First-principles data

Calculations on Y4Ga2SnGe3 (Cm) with HSEsol yield a mean density of states in a window of roughly ±0.4 eV centred on E_F of 0.388 states/eV per atom and an Y2GaGe2–Y2GaSn2 mixing energy (Immm endmembers as reference) of 18.77 meV/atom.